Simulation summary

Y2VIr3 (R-3m)
functional: r2SCAN
DOS within ~0.4 eV of EF: 0.557 states/eV per atom

Al5N4P (I-4m2), V_Al^0 center (site 3 of 3), 50-atom cell
functional: rMS-RPBEl
DOS within ~0.4 eV of EF: 0.150 states/eV per atom

Zr10Ga6C (P-31m)
functional: r2SCAN
DOS within ~0.4 eV of EF: 0.762 states/eV per atom

Fr2AgF6 (Fm-3m), V_Ag^0 center, 36-atom cell
functional: r2SCAN-L
remark: doubtful: the average over energy may be far from the value at the Fermi level itself, and can even change the other way
DOS within ~0.4 eV of EF: 1.599 states/eV per atom